Compound  System  Functional  Remark  Result
gaseous Hf(NMe2)3  name: tris(dimethylamido)hafnium  B2GP-PLYP-D3(BJ)//ωB97X-D3(BJ)  not checked against measurements; more diffuse functions might bind the anion more  adiabatic electron affinity 0.21 eV; anion vertical detachment energy 0.25 eV
gaseous GaH2(NH2)  name: amidodihydridogallium  PBE0-D3(BJ)//ωB97X-D3(BJ)  not checked against measurements; the ion is at best metastable  adiabatic electron affinity -0.09 eV; anion vertical detachment energy 0.63 eV
gaseous TiCl2(NHtBu)  name: (tert-butylamido)dichlorotitanium  ωB97M-V//ωB97X-D3(BJ)  not checked against measurements  adiabatic electron affinity 1.33 eV
gaseous PtHMe2  name: hydridodimethylplatinum  ωB97M-V//ωB97X-D3(BJ)  not checked against measurements  adiabatic electron affinity 2.07 eV